| Compound | Symmetry | System | Theory | Result |
|---|---|---|---|---|
| Cu<sub>2</sub>LiO<sub>4</sub>V | I-42m | - | r²SCAN+U | K<sub>0</sub> 97 GPa |
| HgS<sub>3</sub>Sr<sub>2</sub> | I4/mmm | - | r²SCAN+rVV10 | modulus of rigidity 29 GPa; Young's modulus of elasticity 74 GPa |
| As<sub>3</sub>Cd<sub>5</sub>LiSe | Ibca | - | r²SCAN+rVV10 | modulus of rigidity 18 GPa; Young's modulus of elasticity 49 GPa |
| ordered Hg<sub>0.5</sub>Cd<sub>0.5</sub>I<sub>2</sub> | I-4 | - | r2SCAN | atomic volume 43.4 Å^3/atom |
| CdS<sub>2</sub>Ta | P6<sub>3</sub>/mmc | start: r²SCAN | G0W0@r²SCAN | excited-electron lifetime at 2 eV from one-shot GW 7.5 fs; electron inelastic mean free path λ at 2 eV in the G0W0 approximation 4.9 nm; quasihole lifetime at 2 eV from one-shot GW 6.5 fs; G0W0 hole inelastic mean free path at 2 eV 2.2 nm; electron inelastic mean free path λ at 5 eV in the G0W0 approximation 0.7 nm |
| MgAlPS | R3m | - | DD-RSH-CAM | calculated difference between the lowest direct and fundamental band gaps (E<sub>dir</sub> − E<sub>g</sub>) in DD-RSH-CAM 0.58 eV |
| B<sub>2</sub>F<sub>7</sub>NO(100) surface | P2<sub>1</sub> | - | r²SCAN+rVV10 | γ<sub>surf</sub> 0.16 J/m² |
| stannite CdCu<sub>2</sub>SiTe<sub>4</sub>(102) surface | - | - | r2SCAN | γ<sub>surf</sub> 0.38 J/m² |